Simulation summary

At the DFT-HSE06 level, InSnI3(11-20) [R-3] (slab thickness = 8.0 Å) shows a surface energy of 0.07 J/m².
At the HISS level, ScCr6Ge6(10-11) [P6/mmm] (slab thickness = 11.5 Å) (remark: doubtful: it includes the strain energy of another functional's geometry) shows a surface energy of 2.08 J/m².
At the MS0 level, Ca2AgN(1 1 0) [Cmcm] (slab thickness = 10.4 Å) (remark: doubtful: it includes the strain energy of another functional's geometry) shows a surface energy of 1.08 J/m².
At the DFT-HSE06 level, CdZn2Se3(0 1 0) [Cc] (slab thickness = 18.4 Å) shows a surface energy of 0.34 J/m².